Ru-Ti compound RuTi (Pm-3m, #221), cleavage fracture on (110) planes, interlayer spacing 2.17 Å at the cut, mixed Ru/Ti termination on both faces by r²SCAN => energy per unit area to pull the two half-crystals rigidly apart by 1.4 Å 3.999 J/m², energy per unit area to pull the two half-crystals rigidly apart by 1.9 Å 4.883 J/m², energy per unit area to pull the two half-crystals rigidly apart by 2.6 Å 5.505 J/m², energy per unit area to pull the two half-crystals rigidly apart by 3.6 Å 5.801 J/m², ideal work of separation (rigid, fully separated) 5.888 J/m²
unmodified TiC (100) surface, ordered monolayer of the amine C12H27N (R-NH2 → RNH2*, R = dodecyl), Γ = 4.29 molecules nm⁻², 2/cell by optB88-vdW on rev-vdW-DF2 geometries (remark: this kind of calculation missed its lab check; such changes were mostly too negative; noisy by about 0.05 eV) => Φ_coated − Φ_uncoated -2.29 eV
amorphous In-Ga oxide (In:Ga = 1:1), In atom (bonded to 5 O at 2.05 to 2.28 Å), defect-free, quenched sample 8 by HSE06 on r2SCAN geometries (remark: such values missed their lab check, which had only other elements; a learned potential made the glass) => ¹¹⁵In NMR quadrupolar coupling parameter C_Q 333 MHz
a-SiO₂ surface, F surface density 4.1 nm⁻², ligand transfer F* + SiCl(CH3)3 → Cl* + SiF(CH3)3, which hands Cl to a top Si atom (originally bonded to 3 O and 1 F), cell area 1.45 nm² by ωB97M-V//r2SCAN+rVV10 with a CCSD(T) cluster correction (remark: not checked against measurements; one patch of a glass that a learned potential made; the surface is metastable, as it has a lower form) => adsorption energy before reaction (negative if bound) -0.43 eV, energy of reaction between the separated reactants and the separated products 0.20 eV, energy change from the separated reactants to the products as adsorbed, desorption not included -0.04 eV, product desorption energy 0.24 eV
Zn at the fcc Cu Σ19(331)[1-10] symmetric tilt grain boundary, lowest-energy site, one solute atom per 1.11 nm² by r²SCAN => distance between the zinc solute and its closest copper neighbor 2.54 Å, net Bader charge of the Zn solute 0.27 e, Voronoi polyhedral volume of the Zn solute atom 12.4 Å^3
gaseous W(CO)4(NMe3), name: tetracarbonyl(trimethylamine)tungsten by ωB97M-V//ωB97X-D3(BJ) => √⟨r²⟩ of the excess-electron orbital at the anion's equilibrium structure 2.2 Å
H-covered Ge(110) with one adatom bound to each topmost Ge, etch step (*Ge)GeF3 → *GeF + GeF2(g) (GeF2 leaving; once the site has reacted with 2 HF), in-plane cell area of 1.36 nm² by HSE06-D3(BJ)//r2SCAN+rVV10 with a ωB97M-V cluster correction (remark: r2SCAN+rVV10 missed its lab check on barriers) => reaction barrier height 0.71 eV
SiC (P63mc), cleavage on the (0001) plane, wurtzite structure, cut between atomic planes 1.90 Å apart, with Si outermost on one side and C on the other by r2SCAN+rVV10 on r2SCAN geometries (remark: not checked against measurements; may depend on the slab's thickness) => ideal work of separation to form two surfaces relaxed with (1×1) periodicity 7.53 J/m², sum of the unrelaxed surface energies of the two cleavage faces (γ1 + γ2) 8.03 J/m²
single Cr atom on suspended 1H-MoS₂ monolayer with a nearest opposite-face pair of S vacancies at 4% biaxial tension by HSE06+rVV10 on r2SCAN+rVV10 geometries (remark: the same calculation in r2SCAN+rVV10 missed its lab check) => E_bind at the most favourable binding site, free-atom reference, positive when bound 3.25 eV, transition-state energy relative to the isolated atom, for passage through the sheet -1.40 eV, energy of the most strongly bound site measured from the adatom state on the pristine sheet -1.37 eV, transition-state energy of through-layer migration, adatom on the pristine layer as reference 0.48 eV
antipolar orthorhombic (Pbca) HfO2 with Y on 6.25% of the cation sites and compensating vacancies on 1.56% of the O sites, clamped to the polar phase's (001) plane at -2% biaxial strain, in its own lowest orientation, one quasi-random Hf30Y2O63 cell by HSE06 on r2SCAN+rVV10 geometries (remark: not checked against measurements) => HOMO energy relative to the polar Pca2_1 film, anion-aligned -0.16 eV, CBM position referenced to the CBM of the polar Pca21 film, using anion alignment 0.39 eV
SiGe (F-43m) with a substitutional zinc concentration of 1.5×10²¹ cm⁻³ (6.25% of the silicon sublattice), ordered alloy, periodically repeated neutral dopants, lattice constants fixed at the undoped r2SCAN values, no SOC by LAK on r2SCAN geometries (remark: not checked against measurements; the band is ill-defined at some k-points) => spectral weight retained by the unfolded band at EF 53 %, Zn-derived fraction of the band at the Fermi level EF 8.0 %, Fermi-surface band character from the original atom on the dopant site, before substitution 2.6 %
As₂Se₃ (C2/m, #12), Bi(Se) defect, Wyckoff letter i, multiplicity 4, bonded to 3 As, mean bond length 2.58 Å by DD-RSH-CAM (remark: a charge may not be stable; this method missed its lab check) => most positive stable charge state 3 e